Computed values

DFT-HSE06 predicts that Pd at the Si position in beta-silicon nitride in #176 (charge +1, spin 1/2, about Cs symmetry, nucleus: Pd with 4 N at 1.83 to 1.98 Å, part of the defect and with the most spin) has a net spin on the atom (in its Voronoi cell) of 0.338 electrons, a net s spin on the atom (in its PAW sphere) of -0.003 electrons, a net p spin on the atom (in its PAW sphere) of 0.041 electrons, a net d spin on the atom (in its PAW sphere) of 0.270 electrons and a net f spin on the atom (in its PAW sphere) of 0.002 electrons.

PBEsol on HSE06 geometries gives the Cu-C pair (Cu$_{i}$–C$_{O}$) in alpha-quartz silica in #154 (charge +2, spin 1/2, about C1 symmetry, nucleus: Si with 3 O at 1.57 to 1.68 Å and 1 C at 1.84 Å, 1.84 Å from the atom with the most spin) (remark: may be spin-contaminated) a net spin on the atom (in its Voronoi cell) of 0.018 electrons.

DFT-HSE06 predicts that the H-W pair (H$_{i}$–W$_{Hf}$) in HZO (HfZrO$_4$) in #7 (polar orthorhombic phase, Hf and Zr in alternate (001) planes, charge -2, spin 1/2, about C1 symmetry, nucleus: W with 1 H at 1.71 Å, 6 O at 2.06 to 2.29 Å and 1 Zr at 2.91 Å, part of the defect and with the most spin) has a net spin on the atom (in its Voronoi cell) of 0.790 electrons, a net s spin on the atom (in its PAW sphere) of 0.055 electrons, a net p spin on the atom (in its PAW sphere) of 0.002 electrons and a net d spin on the atom (in its PAW sphere) of 0.750 electrons.

PBEsol on HSE06 geometries gives the vacancy-Bi pair (V$_{Si}$–Bi$_{Si}$) in diamond cubic silicon (charge -1, spin 1, about C3v symmetry, nucleus: Si with 4 Si at 2.36 to 2.37 Å, 2.36 Å from the atom with the most spin, mean of 6 alike) a net spin on the atom (in its Voronoi cell) of 0.037 electrons.

PBEsol on HSE06 geometries predicts that P on Si's site next to a vacancy of C in 3C-SiC in F-43m (3C polytype, charge +2, spin 1/2, about C3v symmetry, nucleus: Si with 4 C at 1.87 to 1.91 Å, 3.03 Å from the atom with the most spin, mean of 3 alike) has a net spin on the atom (in its Voronoi cell) of 0.018 electrons.

PBEsol on HSE06 geometries gives an Ag interstitial in monoclinic hafnium oxide in #14 (charge +2, spin 1/2, about Ci symmetry, nucleus: Hf with 7 O at 2.03 to 2.25 Å and 1 Ag at 2.59 Å, 2.59 Å from the atom with the most spin, mean of 2 alike) a net spin on the atom (in its Voronoi cell) of -0.005 electrons.

DD-PBE0 on HSE06 geometries predicts that Cr on Ga's site in zinc-blende GaAs in F-43m (charge 0, spin 3/2, about C3v symmetry, nucleus: As with 4 Ga at 2.45 to 2.46 Å, 6.18 Å from the atom with the most spin, mean of 6 alike) has a net spin on the atom (in its Voronoi cell) of -0.015 electrons.

DD-PBE0 on HSE06 geometries predicts that the Si-B pair (Si$_{Hf}$–B$_{Si}$) in hafnium silicate (HfSiO$_4$) in #141 (charge 0, spin 1/2, about C1 symmetry, nucleus: Si with 5 O at 1.68 to 1.86 Å, part of the defect, 1.68 Å from the atom with the most spin) (remark: a lower, rearranged state exists) has a net spin on the atom (in its Voronoi cell) of -0.006 electrons.

r²SCAN on HSE06 geometries gives the Mg-C pair (Mg$_{B}$–C$_{N}$) in zinc-blende boron nitride (charge -1, spin 1/2, about C3v symmetry, nucleus: C with 3 B at 1.54 Å and 1 Mg at 1.88 Å, part of the defect and with the most spin) a net spin on the atom (in its Voronoi cell) of 0.639 electrons.

DFT-HSE06 predicts that Pd at the Ti position in rutile titanium dioxide in #136 (charge -1, spin 1/2, about D2h symmetry, nucleus: Ti with 6 O at 1.88 to 2.01 Å, 2.91 Å from the atom with the most spin, mean of 2 alike) has a net spin on the atom (in its Voronoi cell) of 0.017 electrons and a net d spin on the atom (in its PAW sphere) of 0.018 electrons.

DFT-HSE06 predicts that F on O's site next to Zr on Y's site in cubic Y2O3 in Ia-3 (charge +1, spin 1/2, on the Y site with 6 O at a mean 2.28 Å, about C1 symmetry, nucleus: Zr with 5 O at 2.06 to 2.25 Å, part of the defect and with the most spin) has a net spin on the atom (in its Voronoi cell) of 0.468 electrons, a net s spin on the atom (in its PAW sphere) of 0.057 electrons, a net p spin on the atom (in its PAW sphere) of 0.001 electrons, a net d spin on the atom (in its PAW sphere) of 0.246 electrons and a net f spin on the atom (in its PAW sphere) of 0.001 electrons.

r²SCAN on HSE06 geometries gives Mg on C's site next to N on C's site in C in Fd-3m (charge 0, spin 1/2, about Cs symmetry, nucleus: C with 4 C at 1.52 to 1.55 Å, 2.29 Å from the atom with the most spin) a net spin on the atom (in its Voronoi cell) of 0.039 electrons.

PBEsol on HSE06 geometries gives F on O's site next to Ti on Zr's site in monoclinic ZrO2 in P21/c (charge -1, spin 1, on the O site with 3 Zr at a mean 2.09 Å, about C1 symmetry, nucleus: Zr with 7 O at 2.09 to 2.27 Å, 3.28 Å from the atom with the most spin) a net spin on the atom (in its Voronoi cell) of 0.055 electrons.

DD-PBE0 on HSE06 geometries predicts that Au at the Al position in wurtzite aluminum nitride in #186 (charge -1, spin 1/2, about C3v symmetry, nucleus: Au with 4 N at 2.15 to 2.20 Å, part of the defect and with the most spin) has a net spin on the atom (in its Voronoi cell) of 0.396 electrons.

DFT-HSE06 predicts that the O-N pair (O$_{i}$–N$_{Ge}$) in diamond-cubic germanium in #227 (at the measured lattice, charge 0, spin 1/2, about C1 symmetry, nucleus: Ge with 4 Ge at 2.45 Å, 4.01 Å from the atom with the most spin) has a net spin on the atom (in its Voronoi cell) of 0.036 electrons, a net s spin on the atom (in its PAW sphere) of 0.005 electrons, a net p spin on the atom (in its PAW sphere) of 0.016 electrons and a net d spin on the atom (in its PAW sphere) of 0.001 electrons.

r²SCAN on HSE06 geometries gives Zn at the Si position in zinc-blende SiGe (an ordered alloy, charge 0, spin 1, about C3v symmetry, nucleus: Ge with 1 Zn at 2.37 Å and 3 Si at 2.39 Å, 3.99 Å from the atom with the most spin) (remark: probably depends on the cell's size) a net spin on the atom (in its Voronoi cell) of 0.013 electrons.